First-principles data

crystal	system	functional	remark	result
Mo(CO)6(ads) → Mo(CO)5(ads) + CO(ads) on Mo/Si-terminated t-MoSi2(110)	-	RPBE//rev-vdW-DF2	DFT didn't follow the whole path; the saddle is mainly another motion than the bond's breaking; the reactant is unbound in this method, so this means little	activation barrier from the adsorbed reactant 0.31 eV
amorphous oxide of Ga and Zn in the atomic ratio 5:1	Zn atom (bonded to 4 O; to 5 O without the defect; 3.85 Å from the defect) at an O vacancy holding two H (charge +2; as one H on metal and a hydroxyl; the missing O was bonded to 3 Ga; nearest metals Ga at 1.6 Å, Ga at 2.6 Å, Ga at 3.0 Å, Ga at 3.3 Å and Ga at 3.3 Å)	r²SCAN	not checked against measurements; a learned potential made the glass; without the cell's charged background, about 0.2 eV higher per unit of positive charge; with the core hole its sign may differ	initial-state Zn 1s binding-energy shift (relative to its element's mean in the defect-free film) -0.16 eV; initial-state Zn 1s binding-energy shift (relative to the same atom without the defect) 0.07 eV
C vacancy near the interface of SiO2 on the (1-100) face of 4H-SiC	0.2 Å into the 4H-SiC from interface 1, at a site bonded to 1 O + 3 Si	HSE06	one site in one model; the defect moves or rebonds away from this site; its rebonding leaves an atom further out short of a bond	net spin moment (charge state +1) 1 μB; shortest distance across the vacancy, O-Si (charge state +1) 1.82 Å; largest Hirshfeld spin of one atom, on C (charge state +1) 0.58 μB
vapor-phase protonolysis of Ta(N(CH3)2)5 with N2H4, yielding Ta(N(CH3)2)4(NH2NH) + HN(CH3)2	-	transition-state theory with Eckart tunneling on ωB97M-V//ωB97X-D3(BJ)	this method missed its lab check on rates	log10 of the reaction probability per collision (100 °C, high-pressure limit) -9.0; log10 of the reaction probability per collision (200 °C, high-pressure limit) -8.5; log10 of the reaction probability per collision (300 °C, high-pressure limit) -8.1; log10 of the reaction probability per collision (400 °C, high-pressure limit) -7.8